First-principles data

B2GP-PLYP-D3(BJ)//ωB97X-D3(BJ) gives the gas-phase dissociative ionization e⁻ + Cu(acac)(NMe3) → Cu(acac)⁺ + NMe3 + 2 e⁻ (acac: acetylacetonato) (remark: not checked against measurements; the double hybrid and the other functionals disagree) a thermodynamic energy threshold E_thr at 0 K of 9.80 eV.
CCSD(T)//ωB97X-D3(BJ) gives the gas-phase dissociative electron attachment e⁻ + TaF4(NHMe) → TaF3(NHMe) + F⁻ (remark: not checked against measurements) a thermodynamic energy threshold E_thr at 0 K of 2.96 eV.
CCSD(T)//ωB97X-D3(BJ) gives the gas-phase ion-pair formation e⁻ + Pt(CO)3(PH3) → Pt(CO)3⁻ + PH3⁺ + e⁻ (remark: not checked against measurements) a thermodynamic energy threshold E_thr at 0 K of 9.24 eV.
CCSD(T)//ωB97X-D3(BJ) predicts that gas-phase electron-impact dissociative ionization of Zr(allyl)Cl3 to ZrCl3 + allyl⁺ + 2 e⁻ (remark: not checked against measurements) has a thermodynamic energy threshold E_thr at 0 K of 10.87 eV.